Computed values

formula	space group	theory	remark	highest zone-center phonon [cm⁻¹]
intermetallic YZnPb	P6_3/mmc	DFT (PBEsol)	without LO-TO splitting	194
intermetallic V2CrMn	P4/mmm	hybrid DFT (HSE06)	without LO-TO splitting	340
Ag7Ni	C2/m	DFT (PBEsol)	without LO-TO splitting	207
intermetallic CoAu5	C2/m	PET-OMat-S (machine-learned potential)	without LO-TO splitting	180
Sc3FeGa3Ge2	P-62m	SevenNet-l3i5 (machine-learned potential)	without LO-TO splitting	254
LaInS2	R-3m	DFT (PBEsol)	without LO-TO splitting	234
yttrium osmium platinum silicide (Y2OsPt3Si4)	P-4m2	SevenNet-l3i5 (machine-learned potential)	without LO-TO splitting	408
CdPt4PdSb	P4/mmm	PET-MAD-S 1.6 (machine-learned potential)	without LO-TO splitting	208